Ge$_5$Ir$_3$La$_2$(010) surface (space group Ibam) was studied in r2SCAN (remark: on (010), with the saddle 0.28 eV below the gas), where its r2SCAN E$_{act}$ for surface dissociation of H$_2$O (gas-phase initial state) equals 0.00 eV.
Cd$_6$InLi$_{12}$(0001) surface (space group R$\bar{3}$) was studied in r2SCAN (remark: on (0001), with the saddle 0.54 eV below the gas), where its r2SCAN E$_{act}$ for surface dissociation of H$_2$O (gas-phase initial state) equals 0.00 eV.
Within r2SCAN, GaNTi$_3$(130) surface (space group Cmcm) (remark: on (130), with the saddle 0.59 eV below the gas) is found to have a r2SCAN E$_{act}$ for surface dissociation of H$_2$O (gas-phase initial state) of 0.00 eV.
NSnZr$_2$(10$\bar{1}$0) surface (space group P6$_3$/mmc) was studied in r2SCAN (remark: on (10−10), with the saddle 0.24 eV below the gas), where its r2SCAN E$_{act}$ for surface dissociation of H$_2$O (gas-phase initial state) equals 0.00 eV.
Within r2SCAN, the (110) surface of Nb3Ni2Si (space group Fd-3m) (remark: on the Ni side of (110)) is found to have a r2SCAN E$_{act}$ for surface dissociation of H$_2$O (gas-phase initial state) of 0.00 eV.
NpRu$_3$Y$_2$(10$\bar{1}$2) surface (space group P6$_3$/mmc) was studied in r2SCAN (remark: on (10−12), with the saddle 0.79 eV below the gas), where its r2SCAN E$_{act}$ for surface dissociation of H$_2$O (gas-phase initial state) equals 0.00 eV.
Within the study of a molecule's splitting in DFT (r²SCAN, on a path from the gas that only a learned potential relaxed), ordered Hf$_{0.5}$Ti$_{2.5}$C$_2$(100) surface (space group C2/m) (remark: on (100)) is found to have a r2SCAN E$_{act}$ for surface dissociation of H$_2$O (gas-phase initial state) of 0.00 eV.
HfNi$_3$Si$_2$(11$\bar{3}$) surface (space group C2/m) was studied in r2SCAN (remark: on (11−3), with the saddle 0.70 eV below the gas), where its r2SCAN E$_{act}$ for surface dissociation of H$_2$O (gas-phase initial state) equals 0.00 eV.
Within r2SCAN, Cu$_4$Ge$_2$Zr$_3$(11$\bar{2}$0) surface (space group P$\bar{6}$2m) (remark: on the Zr2Cu side of (11−20), with the saddle 0.95 eV below the gas) is found to have a r2SCAN E$_{act}$ for surface dissociation of H$_2$O (gas-phase initial state) of 0.00 eV.
Within r2SCAN, Al$_2$Ga$_2$Mn$_3$(001) surface (space group P4/mmm) (remark: on (001), next to Ga) is found to have a r2SCAN E$_{act}$ for surface dissociation of H$_2$O (gas-phase initial state) of 0.30 eV, a r²SCAN barrier height ΔE‡ for dissociating adsorbed H$_2$O of 0.66 eV, a r2SCAN TS energy for H$_2$O dissociation relative to the gas-phase molecule and clean surface of 0.299 eV and an E$_{ads}$(dissociated H$_2$O, adjacent fragments, r2SCAN) of -0.87 eV.
Within r2SCAN, AgSb$_3$Sn$_2$(010) surface (space group Cc) (remark: on (010), O next to Sn, H to Sb) is found to have a r2SCAN E$_{act}$ for surface dissociation of H$_2$O (gas-phase initial state) of 0.44 eV, a r²SCAN barrier height ΔE‡ for dissociating adsorbed H$_2$O of 1.00 eV, a r2SCAN TS energy for H$_2$O dissociation relative to the gas-phase molecule and clean surface of 0.441 eV and an E$_{ads}$(dissociated H$_2$O, adjacent fragments, r2SCAN) of -0.45 eV.
AlB2-type B$_2$Zr(10$\bar{1}$1) surface was studied in r2SCAN (remark: on (10−11), with the saddle 0.49 eV below the gas), where its r2SCAN E$_{act}$ for surface dissociation of H$_2$O (gas-phase initial state) equals 0.00 eV.
In$_3$MgTm$_5$(10$\bar{1}$0) surface (space group P6$_3$/mcm) was studied in r2SCAN (remark: on the Tm side of (10−10), with the saddle 0.79 eV below the gas), where its r2SCAN E$_{act}$ for surface dissociation of H$_2$O (gas-phase initial state) equals 0.00 eV.
Within r2SCAN, the (01-12) surface of Sr2NiRh3 (space group R-3m) (remark: on (01−12), with the saddle 0.88 eV below the gas) is found to have a r2SCAN E$_{act}$ for surface dissociation of H$_2$O (gas-phase initial state) of 0.00 eV.
NTi(100) surface was studied in r2SCAN (remark: on (100), with the saddle 0.17 eV below the gas), where its r2SCAN E$_{act}$ for surface dissociation of H$_2$O (gas-phase initial state) equals 0.00 eV.
C$_3$Cr$_2$Ta$_2$(10$\bar{1}$7) surface (space group R$\bar{3}$m) was studied in r2SCAN (remark: on (10−17), with the saddle 0.19 eV below the gas), where its r2SCAN E$_{act}$ for surface dissociation of H$_2$O (gas-phase initial state) equals 0.00 eV.
Within r2SCAN, As$_4$Mo$_3$Ti(10$\bar{1}$) surface (space group Pm) (remark: on the first side of (10−1), with the saddle 0.64 eV below the gas) is found to have a r2SCAN E$_{act}$ for surface dissociation of H$_2$O (gas-phase initial state) of 0.00 eV.
Within r2SCAN, Ni$_3$SiTi$_2$(10$\bar{1}$2) surface (space group P6$_3$/mmc) (remark: on (10−12), with the saddle 0.77 eV below the gas) is found to have a r2SCAN E$_{act}$ for surface dissociation of H$_2$O (gas-phase initial state) of 0.00 eV.
Within r2SCAN, Co$_4$Zn(121) surface (space group I4/m) (remark: on (121), next to Co) is found to have a r2SCAN E$_{act}$ for surface dissociation of H$_2$O (gas-phase initial state) of 0.33 eV, a r²SCAN barrier height ΔE‡ for dissociating adsorbed H$_2$O of 0.77 eV, a r2SCAN TS energy for H$_2$O dissociation relative to the gas-phase molecule and clean surface of 0.329 eV and an E$_{ads}$(dissociated H$_2$O, adjacent fragments, r2SCAN) of -1.16 eV.
Within r2SCAN, C$_2$GdNi(111) surface (space group Amm2) (remark: on the GdNi side of (111), with the saddle 0.46 eV below the gas) is found to have a r2SCAN E$_{act}$ for surface dissociation of H$_2$O (gas-phase initial state) of 0.00 eV.
The (10-1) surface of Th3IrTe2 (space group C2/m) was studied in r2SCAN (remark: on (10−1), with the saddle 0.94 eV below the gas), where its r2SCAN E$_{act}$ for surface dissociation of H$_2$O (gas-phase initial state) equals 0.00 eV.
PTi$_2$(10$\bar{1}$0) surface (space group P$\bar{6}$2m) was studied in r2SCAN (remark: on (10−10), with the saddle 0.86 eV below the gas), where its r2SCAN E$_{act}$ for surface dissociation of H$_2$O (gas-phase initial state) equals 0.00 eV.
The (130) surface of Ti3NiN (space group Cmcm) was studied in the study of a molecule's splitting in DFT (r²SCAN, on a path from the gas that only a learned potential relaxed) (remark: on (130)), where its r2SCAN E$_{act}$ for surface dissociation of H$_2$O (gas-phase initial state) equals 0.00 eV.
CuPt-ordered Ga$_{0.5}$Al$_{0.5}$As(11$\bar{2}$0) surface was studied in r2SCAN (remark: on (11−20), with the saddle 0.70 eV below the gas), where its r2SCAN E$_{act}$ for surface dissociation of H$_2$O (gas-phase initial state) equals 0.00 eV.
Within r2SCAN, C$_5$Nb$_3$Ti$_2$(001) surface (space group Immm) (remark: on (001), with the saddle 0.15 eV below the gas) is found to have a r2SCAN E$_{act}$ for surface dissociation of H$_2$O (gas-phase initial state) of 0.00 eV.
Within r2SCAN, NTi$_3$Zn(130) surface (space group Cmcm) (remark: on (130), with the saddle 0.67 eV below the gas) is found to have a r2SCAN E$_{act}$ for surface dissociation of H$_2$O (gas-phase initial state) of 0.00 eV.
As$_4$Ga$_2$MgSi(102) surface (space group I$\bar{4}$2m) was studied in r2SCAN (remark: on (102), with the saddle 0.46 eV below the gas), where its r2SCAN E$_{act}$ for surface dissociation of H$_2$O (gas-phase initial state) equals 0.00 eV.
Within r2SCAN, NbPtSi(210) surface (space group Pnma) (remark: on (210), with the saddle 0.57 eV below the gas) is found to have a r2SCAN E$_{act}$ for surface dissociation of H$_2$O (gas-phase initial state) of 0.00 eV.
Within r2SCAN, HfIrZr(010) surface (space group Pnma) (remark: on (010), with the saddle 0.84 eV below the gas) is found to have a r2SCAN E$_{act}$ for surface dissociation of H$_2$O (gas-phase initial state) of 0.00 eV.
Within r2SCAN, N$_6$Ta$_5$(10$\bar{1}$2) surface (space group P6$_3$/mcm) (remark: on (10−12), with the saddle 1.11 eV below the gas) is found to have a r2SCAN E$_{act}$ for surface dissociation of H$_2$O (gas-phase initial state) of 0.00 eV.
ordered Hf$_{0.5}$Zr$_{0.5}$Tc(110) surface (space group Fm$\bar{3}$m) was studied in r2SCAN (remark: on (110), with the saddle 0.51 eV below the gas), where its r2SCAN E$_{act}$ for surface dissociation of H$_2$O (gas-phase initial state) equals 0.00 eV.
The (121) surface of perovskite LuGaO3 (space group Pnma) was studied in r2SCAN (remark: on (121), with the saddle 1.09 eV below the gas), where its r2SCAN E$_{act}$ for surface dissociation of H$_2$O (gas-phase initial state) equals 0.00 eV.